{"formula": "Ba7Zn2In4Sn6Br2", "sg": "R-3m", "case": "face: (1 0 13)", "xc": "r2SCAN+rVV10", "mean surface energy of the equilibrium shape [J/m²]": 0.30, "share of the equilibrium shape on its main form of face [%]": 73, "flatness of the equilibrium shape": 4.75, "elongation of the equilibrium shape": 1, "formation energy of a 5 nm particle [eV per atom]": -0.806, "share of the equilibrium shape on {1 0 13} [%]": 0.00}
{"formula": "Cs2SnSeS2", "sg": "C2/m, monoclinic", "xc": "r2SCAN+rVV10", "mean surface energy of the equilibrium shape [J/m²]": 0.22, "share of the equilibrium shape on its main form of face [%]": 36, "flatness of the equilibrium shape": 1.26, "elongation of the equilibrium shape": 1.28, "sphericity of the equilibrium shape": 0.88, "formation energy of a 5 nm particle [eV per atom]": -1.069}
{"formula": "Zr6AuSn2", "sg": "P-62m", "case": "face: (0 0 1)", "xc": "r2SCAN+rVV10", "mean surface energy of the equilibrium shape [J/m²]": 1.91, "share of the equilibrium shape on its main form of face [%]": 40, "flatness of the equilibrium shape": 1.1, "elongation of the equilibrium shape": 1, "sphericity of the equilibrium shape": 0.97, "formation energy of a 5 nm particle [eV per atom]": -0.204}
{"formula": "Sr2ThIr8PbGe2Si6", "sg": "P4/mmm, tetragonal", "xc": "r²SCAN", "mean surface energy of the equilibrium shape [J/m²]": 0.66, "share of the equilibrium shape on its main form of face [%]": 70, "flatness of the equilibrium shape": 4.8, "elongation of the equilibrium shape": 1, "sphericity of the equilibrium shape": 0.64, "formation energy of a 5 nm particle [eV per atom]": -0.645}
{"formula": "Mn3Fe3Si2P", "sg": "P-62m", "xc": "r²SCAN", "mean surface energy of the equilibrium shape [J/m²]": 2.05, "flatness of the equilibrium shape": 1.19, "elongation of the equilibrium shape": 1, "sphericity of the equilibrium shape": 0.96, "formation energy of a 5 nm particle [eV per atom]": -0.243}
{"formula": "B2 ruthenium monoaluminide", "sg": "Pm-3m, cubic", "xc": "r²SCAN", "mean surface energy of the equilibrium shape [J/m²]": 2.52, "flatness of the equilibrium shape": 1, "elongation of the equilibrium shape": 1, "sphericity of the equilibrium shape": 0.95, "formation energy of a 5 nm particle [eV per atom]": -0.449}
{"formula": "La5RhTe4", "sg": "C2/m, monoclinic", "xc": "r2SCAN+rVV10", "mean surface energy of the equilibrium shape [J/m²]": 0.58, "share of the equilibrium shape on its main form of face [%]": 61, "flatness of the equilibrium shape": 1.21, "elongation of the equilibrium shape": 1.04, "sphericity of the equilibrium shape": 0.80, "formation energy of a 5 nm particle [eV per atom]": -1.426}
{"formula": "caesium aluminate", "sg": "Fd-3m, cubic", "xc": "r2SCAN+rVV10", "mean surface energy of the equilibrium shape [J/m²]": 1.21, "share of the equilibrium shape on its main form of face [%]": 54, "flatness of the equilibrium shape": 1, "elongation of the equilibrium shape": 1, "sphericity of the equilibrium shape": 0.94, "formation energy of a 5 nm particle [eV per atom]": -2.680}